Formula & Space group & System & Method & Remark & Orientationally averaged effective hole mass (harmonic average) [m0] \\
\hline
Li$_{4}$YTaO$_{6}$ & C2 & uniaxially strained by +2.4% along [100], zero transverse strain & PBE & - & 1.746 \\
TaSbO$_{5}$ & I4mm & - & AM05 & doubtful & 1.438 \\